Calculated properties

formula  functional  remark  result  experiment
Zn3Mo2O9(101) (P21/m) on top of titanium dioxide (110) (P42/mnm)  r²SCAN+rVV10 with HSE06 band edges  -  valence band offset E_v(film) − E_v(substrate) 0.183 eV; conduction band offset E_c(film) − E_c(substrate) 1.21 eV  -
YGe(001) (Cmcm) on a copper zinc germanium sulfide (110) (I-42m) substrate  r²SCAN+rVV10 with HSE06 band edges  this method failed a lab check: a barrier's change between two metals on one substrate  E_c − E_F at the interface 0.0784 eV; E_F − E_v at the interface 1.58 eV  -
sodium telluride (110) (Fm-3m)/calcium metaniobate (010) (Pbcn) interface  r²SCAN+rVV10  -  ideal work of separation 0.694 J/m2; shortest interfacial contact distance 2.26 Å; interface dipole barrier -1.09 eV  -
nickel on indium phosphide (110)  r²SCAN with HSE06 band edges  this method failed a lab check: a barrier's change between two contacts on one III–V crystal; this method failed a lab check: a barrier's change between two nitrides or other such compounds on Si or Ge  E_c − E_F at the interface 0.507 eV; E_F − E_v at the interface 0.829 eV  Ni on InP: Schottky barrier for electrons 0.32 eV (300 K, n-type, highest reported value), Schottky barrier for holes 0.96 eV ((110) face, 300 K, p-type, chemically etched surface, I-V)